Calculated properties

With WC, we obtain for GaSc4N5 (I4/m) (remark: doubtful) an electron effective mass of 0.34 m_e.
Calculations on Ba2OCl2 (Cmmm) with mBJ yield an electron effective mass of 0.72 m_e.
Calculations on Al4PSb3 (Pmm2) with PBEsol yield an electron effective mass of 0.21 m_e.
With r2SCAN+D3(BJ), we obtain for InPS2Te2 (C2) (-3% (001) biaxial strain) an electron effective mass of 0.44 m_e.
With PBE, we obtain for Ga4AlP5 (R3m) (remark: doubtful) an electron effective mass of 0.37 m_e.
With mBJ, we obtain for ScInAl2N4 (P2/m) (remark: doubtful) an electron effective mass of 0.72 m_e.
Calculations on Al8As7Sb (Pm) with PBEsol (remark: doubtful) yield an electron effective mass of 0.15 m_e.
With PBE+D3(BJ), we obtain for Mg3Ga2O5Cl2 (I4/mmm) an electron effective mass of 0.42 m_e.
With PBEsol, we obtain for Sr2HfZrO6 (P4/mmm) (at p = 20 GPa) an electron effective mass of 0.44 m_e.
Calculations on NaAgSc2S4 (C2/m) (at 1 GPa) with PBE (remark: doubtful) yield an electron effective mass of 0.76 m_e.
Calculations on Cu2GaAlO4 (P-3m1) with r2SCAN yield an electron effective mass of 0.55 m_e.
With GLLB-SC, we obtain for InGa3N4 (Amm2) (-1.5% (010) biaxial strain) an electron effective mass of 0.13 m_e.
With GLLB-SC, we obtain for HfZr2TiO8 (Pm) an electron effective mass of 1.67 m_e.
Calculations on Pb3ZrHf2O9 (Cm) with LDA+U (remark: doubtful) yield an electron effective mass of 0.35 m_e.
With LAK, we obtain for Sn3SiC4 (P-43m) (+1.6% (001) biaxial strain) an electron effective mass of 0.37 m_e.
Calculations on InGaSSe (R3m) with PBE+D3(BJ) yield an electron effective mass of 0.12 m_e.
With PBEsol, we obtain for YGaAl2O6 (Pm) an electron effective mass of 0.40 m_e.
Calculations on SnGeO3 (C2/m) (-0.75% (001) biaxial strain) with rev-vdW-DF2 (remark: doubtful) yield an electron effective mass of 0.42 m_e.
Calculations on Ga4Te3Se (P3m1) (ε_[0001] = +1%, uniaxial) with r2SCAN (remark: doubtful) yield an electron effective mass of 0.16 m_e.
Calculations on Hf2Zr3O10 (R-3m) (at p = 2.5 GPa) with PBE yield an electron effective mass of 1.03 m_e.
With LDA+U, we obtain for Pb2ZrTiO6 (Pmm2) (-1% (001) biaxial strain) an electron effective mass of 0.32 m_e.
With r2SCAN, we obtain for SnSi4Ge5 (I-4) (ε_[001] = -1%, uniaxial) an electron effective mass of 0.26 m_e.
Calculations on GaSc3AlN5 (R3m) with PBE yield an electron effective mass of 0.40 m_e.
Calculations on RbNa5S6 (Amm2) (+3% (010) biaxial strain) with PBEsol yield an electron effective mass of 0.38 m_e.
Calculations on La2Y3LuO9 (Cm) with r2SCAN yield an electron effective mass of 1.19 m_e.
With LDA, we obtain for SiGe5N8 (Pm) ([010] axis strained by -1.5%, remaining dimensions unchanged) an electron effective mass of 0.34 m_e.
With LDA, we obtain for Ga8P5As3 (Pm) an electron effective mass of 0.07 m_e.
Calculations on Sc2TaNbO8 (P2) with LDA yield an electron effective mass of 1.91 m_e.
Calculations on YGaAl2N4 (C2/m) (ε_[100] = -0.5%, uniaxial) with LAK (remark: doubtful: it relaxed to a cell whose proportions differ from the given one's by over 8%) yield an electron effective mass of 0.28 m_e.
With PBE, we obtain for BaPbTi2O6 (Pm) an electron effective mass of 0.84 m_e.
Calculations on Al4AsSb3 (R3m) with r2SCAN yield an electron effective mass of 0.14 m_e.
With PBE, we obtain for In2Ga3P4As (Imm2) (+0.8% (010) biaxial strain) an electron effective mass of 0.05 m_e.